DFT results

[LDA on rescaled PBEsol geometries] Mo (space group Im-3m), step edge parallel to [01-1] (vicinal tilt toward (111)) between (211) terraces, unreconstructed, one layer high (remark: not checked against measurements; not converged with the slab's thickness or the k-mesh; not resolved from the numerical error): step-step interaction coefficient A (energy per unit length A/w², terrace width w) = -353 meV Å
[RPBE on rescaled PBEsol geometries] NiAl (space group Pm-3m), step along [1-10] on the (110) surface, unreconstructed, one layer high (remark: not checked against measurements; not resolved from the numerical error): step-step interaction coefficient A (energy per unit length A/w², terrace width w) = 339 meV Å
[RPBE on rescaled PBEsol geometries] Rh (space group Fm-3m), [010]-oriented step edge on the (100) face, unreconstructed, one layer high (remark: not checked against measurements; not resolved from the numerical error): step-step interaction coefficient A (energy per unit length A/w², terrace width w) = 77 meV Å
[r²SCAN+rVV10 on rescaled PBEsol geometries] Cu (space group Fm-3m), type A step (close-packed edge, {100}-type riser) between (111) terraces, unreconstructed, one layer high (remark: not checked against measurements; not resolved from the numerical error): step-step interaction coefficient A (energy per unit length A/w², terrace width w) = -11 meV Å